DFT results

- BaMn$_3$(BO$_3$)$_4$ (R32): r²SCAN+U number of electrons in occupied 2p states per O atom 5.0, O 2p-band center vs. E$_F$ (occupied states) -4.46 eV
- Mn2GaCr3O8 (R-3m): r²SCAN+U mean Bader atomic volume of manganese 11.8 Å³, mean Bader atomic volume of gallium 7.0 Å³, mean Bader atomic volume of chromium 7.8 Å³, mean Bader atomic volume of oxygen 12.1 Å³
- K$_3$PdRh$_3$O$_8$ (R$\bar{3}$m): DFT (r2SCAN) m* of holes parallel to the (001) plane 8.0 m0, hole effective mass along [001] 37 m0
- BiMgO$_2$F (P2$_1$/m): DFT (r2SCAN) m$_e$* along b 0.75 m0, electron effective mass at 4° from [10$\bar{1}$] 1.0 m0, electron effective mass at 27° from [101] 3.0 m0